compound	space group	case	theory	remark	isotropic ¹³⁹La hyperfine coupling a [MHz]	axial ¹³⁹La hyperfine coupling b (A∥ = a + 2b) [MHz]
hexagonal La2O3	P-3m1	Sr on La's site next to a vacancy of O, charge 0, spin 1/2, on the O site with 6 La at a mean 2.73 Å, about Cs symmetry, nucleus: La with 7 O at 2.35 to 2.73 Å, 3.82 Å from the atom with the most spin, mean of 2 alike	HSE06	the isotropic part lacks core polarization	11.0	0.19
HfZrO4	Pc	La on Zr's site next to Ti on Hf's site, polar orthorhombic phase, Hf and Zr in alternate (001) planes, charge 0, spin 1/2, about C1 symmetry, nucleus: La with 8 O at 2.31 to 2.82 Å, part of the defect, 4.44 Å from the atom with the most spin	HSE06	a lower, rearranged state exists; the isotropic part lacks core polarization	65.2	26.4